Calculated properties

compound, system, method, remark, result
H interstitial close to the Si(001)/HfO2 interface, "0.1 Å into the amorphous HfO2 from interface 2, the lower (001) face of Si against HfO2, bonded to 2 Si at charge +1, bonded to 1 Si at charge -1", DFT-HSE06, one site in one model; a metastable level; its rebonding leaves an atom further out short of a bond; this method missed its lab check, thermodynamic transition level ε(+1/0) relative to the Si valence band maximum 0.70 eV; (+1/0) charge transition level below the CBM of Si 0.42 eV; (+1/0) charge transition level above the VBM of amorphous HfO2 3.57 eV; E_CBM(a-HfO2) − ε(+1/0) 1.98 eV; thermodynamic transition level ε(0/-1) relative to the Si valence band maximum 0.16 eV; (0/-1) charge transition level below the CBM of Si 0.97 eV
H interstitial close to the Si(111)/SiO2 interface, "on the a-SiO2 side, 3.4 Å from interface 1, bonds: 1 O at charge +1, 1 Si at charge -1", TASK, one site in one model; includes a wider rearrangement of the stack; its rebonding leaves an atom further out short of a bond; the same calculation in HSE06 missed its lab check, thermodynamic transition level ε(+1/-1) relative to the Si valence band maximum 0.69 eV
near-interface S–H complex (S on the Si site) in Si4O5N2/Si(001), "in the silicon, 2.9 Å away from interface 1", HISS, one site in one model; one charge is only metastable; the same calculation in HSE06 missed its lab check, thermodynamic transition level ε(0/-1) relative to the Si valence band maximum 1.79 eV
interstitial H near the interface of HfO2/SiO2 on Si(001), "4.8 Å into the amorphous HfO2 from interface 2, the first interface of SiO2 with HfO2, bonded to 1 O at charge +1, bonded to 3 Hf at charge -1", DFT-HSE06, "one site in one model; one charge is only metastable; the H stays a proton, with its electrons on the stack's own atoms; this method missed its lab check", thermodynamic transition level ε(0/-1) relative to the Si valence band maximum -1.10 eV; (0/-1) charge transition level below the CBM of Si 2.23 eV; (0/-1) charge transition level above the VBM of amorphous SiO2 2.44 eV; E_CBM(a-SiO2) − ε(0/-1) 5.03 eV; (0/-1) charge transition level above the VBM of amorphous HfO2 2.13 eV; E_CBM(a-HfO2) − ε(0/-1) 3.43 eV
O interstitial close to the Si(001)/Si2N2O interface, "depth 0.6 Å in Si (interface 2), bonded to 2 Si in charge state 0 and to 2 Si in charge state -2", DFT-r2SCAN, one site in one model; one charge is only metastable; the defect moves or rebonds away from this site; the same calculation in HSE06 missed its lab check, thermodynamic transition level ε(0/-1) relative to the Si valence band maximum 3.77 eV
V_N near the Si3N4/Si(001) interface, at a depth of 2.1 Å in amorphous Si3N4 from interface 1, DFT-r2SCAN, one site in one model; one charge is only metastable; the same calculation in HSE06 missed its lab check, thermodynamic transition level ε(0/-1) relative to the Si valence band maximum 0.99 eV
O vacancy with added H near the interface of Hf0.5Zr0.5O2/SiO2 on Si(001), d = 0.1 Å into a-Hf0.5Zr0.5O2 from the first SiO2/Hf0.5Zr0.5O2 interface (interface 2), TASK, one site in one model; the passivant doesn't stay bonded at the defect; includes a wider rearrangement of the stack; its depth differs with its charge; the same calculation in HSE06 missed its lab check, thermodynamic transition level ε(+3/+1) relative to the Si valence band maximum 0.98 eV
an O vacancy with added Cl near the interface of Al2O3 on Si(001), "0.2 Å into the amorphous Al2O3 from interface 1, the upper (001) face of Si against Al2O3", DFT-HSE06, one site in one model; this method missed its lab check, thermodynamic transition level ε(+1/-1) relative to the Si valence band maximum 1.03 eV